Calculated properties

Mg3IrZn2 (No. 10) / DFT (r2SCAN) / plasma frequency ω_p 5.90 eV / rms electron group velocity at E_F 8.79 ×10⁵ m/s / ρ_0λ product 12.8 ×10⁻¹⁶ Ω m² / minimum plasma energy ħω_p 4.73 eV / largest principal value of ω_p 6.90 eV / resistivity–mean free path product along the best axis 9.78 ×10⁻¹⁶ Ω m²
NbFe2Ni (P4/mmm) / DFT (r2SCAN) / plasma frequency ω_p 4.33 eV / rms electron group velocity at E_F 4.37 ×10⁵ m/s / ρ_0λ product 12.5 ×10⁻¹⁶ Ω m² / minimum plasma energy ħω_p 4.25 eV / largest principal value of ω_p 4.48 eV / resistivity–mean free path product along the best axis 10.9 ×10⁻¹⁶ Ω m²
Co2Ni3 (No. 139) / DFT (r2SCAN) / plasma frequency ω_p 7.00 eV / rms electron group velocity at E_F 5.27 ×10⁵ m/s / ρ_0λ product 6.60 ×10⁻¹⁶ Ω m² / minimum plasma energy ħω_p 6.70 eV / largest principal value of ω_p 7.15 eV / resistivity–mean free path product along the best axis 5.74 ×10⁻¹⁶ Ω m²
La2IrGe3 (No. 25) / DFT (r2SCAN) / plasma frequency ω_p 2.49 eV / rms electron group velocity at E_F 3.24 ×10⁵ m/s / ρ_0λ product 28.1 ×10⁻¹⁶ Ω m² / minimum plasma energy ħω_p 1.86 eV / largest principal value of ω_p 3.02 eV / resistivity–mean free path product along the best axis 20.8 ×10⁻¹⁶ Ω m²
Sc4SiSeS2 (No. 10) / DFT (r2SCAN) / plasma frequency ω_p 4.10 eV / rms electron group velocity at E_F 5.82 ×10⁵ m/s / ρ_0λ product 17.9 ×10⁻¹⁶ Ω m² / minimum plasma energy ħω_p 3.57 eV / largest principal value of ω_p 4.60 eV / resistivity–mean free path product along the best axis 15.2 ×10⁻¹⁶ Ω m²
Hf3Zn3N (Fd-3m) / DFT (r2SCAN) / plasma frequency ω_p 1.99 eV / rms electron group velocity at E_F 2.33 ×10⁵ m/s / ρ_0λ product 32.5 ×10⁻¹⁶ Ω m²
Sr2Rh5B2 (No. 166) / DFT (r2SCAN) / plasma frequency ω_p 3.57 eV / rms electron group velocity at E_F 3.51 ×10⁵ m/s / ρ_0λ product 14.8 ×10⁻¹⁶ Ω m² / minimum plasma energy ħω_p 3.16 eV / largest principal value of ω_p 4.29 eV / resistivity–mean free path product along the best axis 10.5 ×10⁻¹⁶ Ω m²
IrCuSn4 (No. 140) / DFT (r2SCAN) / plasma frequency ω_p 2.36 eV / rms electron group velocity at E_F 4.66 ×10⁵ m/s / ρ_0λ product 46.1 ×10⁻¹⁶ Ω m² / minimum plasma energy ħω_p 1.98 eV / largest principal value of ω_p 2.99 eV / resistivity–mean free path product along the best axis 28.9 ×10⁻¹⁶ Ω m²
YZrRh (Pnma) / DFT (r2SCAN) / plasma frequency ω_p 2.53 eV / rms electron group velocity at E_F 2.49 ×10⁵ m/s / ρ_0λ product 20.9 ×10⁻¹⁶ Ω m² / minimum plasma energy ħω_p 2.15 eV / largest principal value of ω_p 3.11 eV / resistivity–mean free path product along the best axis 14.7 ×10⁻¹⁶ Ω m²
SnP3 (tin triphosphide) (No. 166) / DFT (r2SCAN) / plasma frequency ω_p 3.68 eV / rms electron group velocity at E_F 7.22 ×10⁵ m/s / ρ_0λ product 27.3 ×10⁻¹⁶ Ω m² / minimum plasma energy ħω_p 3.19 eV / largest principal value of ω_p 4.50 eV / resistivity–mean free path product along the best axis 19.6 ×10⁻¹⁶ Ω m²
Sr2ScPd4Sb3 (No. 115) / DFT (r2SCAN) / plasma frequency ω_p 3.14 eV / rms electron group velocity at E_F 3.71 ×10⁵ m/s / ρ_0λ product 19.8 ×10⁻¹⁶ Ω m² / minimum plasma energy ħω_p 2.56 eV / largest principal value of ω_p 3.39 eV / resistivity–mean free path product along the best axis 17.2 ×10⁻¹⁶ Ω m²
Sc2Pd3Au3 (No. 155) / DFT (r2SCAN) / plasma frequency ω_p 3.94 eV / rms electron group velocity at E_F 4.47 ×10⁵ m/s / ρ_0λ product 15.7 ×10⁻¹⁶ Ω m² / minimum plasma energy ħω_p 3.89 eV / largest principal value of ω_p 3.96 eV / resistivity–mean free path product along the best axis 15.0 ×10⁻¹⁶ Ω m²
Sc3Zn (No. 194) / DFT (r2SCAN) / plasma frequency ω_p 2.05 eV / rms electron group velocity at E_F 2.15 ×10⁵ m/s / ρ_0λ product 26.6 ×10⁻¹⁶ Ω m² / minimum plasma energy ħω_p 1.77 eV / largest principal value of ω_p 2.52 eV / resistivity–mean free path product along the best axis 16.2 ×10⁻¹⁶ Ω m²
Nd2Zn6Ge3 (No. 189) / DFT (r2SCAN) / plasma frequency ω_p 1.80 eV / rms electron group velocity at E_F 4.25 ×10⁵ m/s / ρ_0λ product 70.8 ×10⁻¹⁶ Ω m² / minimum plasma energy ħω_p 1.64 eV / largest principal value of ω_p 2.07 eV / resistivity–mean free path product along the best axis 56.7 ×10⁻¹⁶ Ω m²
Y3Ag2 (No. 55) / DFT (r2SCAN) / plasma frequency ω_p 2.08 eV / rms electron group velocity at E_F 2.45 ×10⁵ m/s / ρ_0λ product 30.9 ×10⁻¹⁶ Ω m² / minimum plasma energy ħω_p 1.28 eV / largest principal value of ω_p 2.92 eV / resistivity–mean free path product along the best axis 17.0 ×10⁻¹⁶ Ω m²
La4Ni3Bi8 (No. 115) / r2SCAN+rVV10 / plasma frequency ω_p 3.56 eV / rms electron group velocity at E_F 4.63 ×10⁵ m/s / ρ_0λ product 20.4 ×10⁻¹⁶ Ω m² / minimum plasma energy ħω_p 1.04 eV / largest principal value of ω_p 4.29 eV / resistivity–mean free path product along the best axis 14.1 ×10⁻¹⁶ Ω m²
CuCdCr4Se8 (No. 216) / DFT (r2SCAN) / plasma frequency ω_p 1.69 eV / rms electron group velocity at E_F 2.63 ×10⁵ m/s / ρ_0λ product 46.6 ×10⁻¹⁶ Ω m² / transport spin polarisation 61 %
Ni4GaAl (No. 12) / DFT (r2SCAN) / plasma frequency ω_p 5.34 eV / rms electron group velocity at E_F 4.77 ×10⁵ m/s / ρ_0λ product 8.68 ×10⁻¹⁶ Ω m² / minimum plasma energy ħω_p 5.02 eV / largest principal value of ω_p 5.67 eV / resistivity–mean free path product along the best axis 7.72 ×10⁻¹⁶ Ω m²
MnPt12Zn3 (No. 123) / DFT (r2SCAN) / plasma frequency ω_p 5.12 eV / rms electron group velocity at E_F 4.32 ×10⁵ m/s / ρ_0λ product 8.98 ×10⁻¹⁶ Ω m² / minimum plasma energy ħω_p 4.54 eV / largest principal value of ω_p 5.38 eV / resistivity–mean free path product along the best axis 8.14 ×10⁻¹⁶ Ω m²
Sc3Rh4Al (No. 166) / DFT (r2SCAN) / plasma frequency ω_p 2.51 eV / rms electron group velocity at E_F 4.72 ×10⁵ m/s / ρ_0λ product 39.8 ×10⁻¹⁶ Ω m² / minimum plasma energy ħω_p 2.46 eV / largest principal value of ω_p 2.59 eV / resistivity–mean free path product along the best axis 38.3 ×10⁻¹⁶ Ω m²
CaNiSiN (No. 129) / DFT (r2SCAN) / plasma frequency ω_p 3.47 eV / rms electron group velocity at E_F 5.36 ×10⁵ m/s / ρ_0λ product 23.0 ×10⁻¹⁶ Ω m² / minimum plasma energy ħω_p 2.54 eV / largest principal value of ω_p 3.84 eV / resistivity–mean free path product along the best axis 19.3 ×10⁻¹⁶ Ω m²
ZrCoRhZn (No. 216) / DFT (r2SCAN) / plasma frequency ω_p 3.14 eV / rms electron group velocity at E_F 4.26 ×10⁵ m/s / ρ_0λ product 23.2 ×10⁻¹⁶ Ω m²
Ca2FeO4 (No. 55) / r2SCAN+U / plasma frequency ω_p 0.29 eV / rms electron group velocity at E_F 1.30 ×10⁵ m/s / ρ_0λ product 916 ×10⁻¹⁶ Ω m² / minimum plasma energy ħω_p 0.19 eV / largest principal value of ω_p 0.40 eV / resistivity–mean free path product along the best axis 461 ×10⁻¹⁶ Ω m²
AgAl3 (No. 13) / DFT (r2SCAN) / plasma frequency ω_p 8.56 eV / rms electron group velocity at E_F 12.0 ×10⁵ m/s / ρ_0λ product 8.40 ×10⁻¹⁶ Ω m² / minimum plasma energy ħω_p 8.37 eV / largest principal value of ω_p 8.91 eV / resistivity–mean free path product along the best axis 7.86 ×10⁻¹⁶ Ω m²